Simulation summary

Q: What does r2SCAN give for the (10-10) surface of Ta4W5 in P-3m1 (3.9 Å film)?
A: The surface energy per unit area is 3.4 J m⁻².

Q: What does rMS-RPBEl give for the (010) surface of CaIr2B2 in Fddd (9.2 Å film) (remark: doubtful: it includes the strain energy of another functional's geometry)?
A: The surface energy per unit area is 1.9 J m⁻².

Task: estimate the PBEsol result for the (010) surface of Ga4Se3Te3 in Cm (6.1 Å film).
Answer: surface energy per unit area 0.4 J m⁻²

Q: What does WC give for the (101) surface of AuRu$_{2}$Ti$_{3}$ in P4/mmm (film thickness 11.6 Å) (remark: doubtful: it includes the strain energy of another functional's geometry)?
A: The surface energy per unit area is 2.4 J m⁻².

Q: What does SevenNet-0 (machine-learned potential) give for the (100) surface of Co$_{2}$Ga$_{2}$Sr in I4/mmm (film thickness 8.3 Å)?
A: The surface energy per unit area is 1.0 J m⁻².

Q: What does PBEsol give for the (11-20) surface of TaWMo4Al2 in R-3m (6.6 Å film)?
A: The surface energy per unit area is 2.5 J m⁻².

Task: estimate the LDA result for the (100) surface of orthorhombic nickel diselenide (film thickness 9.7 Å) (remark: doubtful: it includes the strain energy of another functional's geometry).
Answer: surface energy per unit area 1.0 J m⁻²

Task: estimate the r2SCAN result for the (010) surface of ordered Hf$_{1.5}$Zr$_{0.5}$CN in C2/m (film thickness 4.9 Å).
Answer: surface energy per unit area 3.5 J m⁻²

Task: estimate the rev-vdW-DF2 result for the (10-10) surface of Ag$_{2}$AlY$_{4}$Zn in R-3m (film thickness 7.3 Å) (remark: doubtful: it includes the strain energy of another functional's geometry).
Answer: surface energy per unit area 1.3 J m⁻²

Q: What does HSE06 give for the (0001) surface of Pd$_{3}$Te$_{2}$ in R32 (film thickness 10.6 Å) (remark: doubtful: it includes the strain energy of another functional's geometry)?
A: The surface energy per unit area is 1.1 J m⁻².

Task: estimate the PET-OMAD-S+D3(BJ) (machine-learned potential) result for the (110) surface of ordered InAs$_{0.5}$Sb$_{0.5}$ in Pmc2$_{1}$ (film thickness 11.6 Å).
Answer: surface energy per unit area 0.6 J m⁻²

Q: What does PET-MAD-S 1.6+D3(BJ) (machine-learned potential) give for the (001) surface of AsIrSb in P2$_{1}$/c (film thickness 14.7 Å)?
A: The surface energy per unit area is 1.5 J m⁻².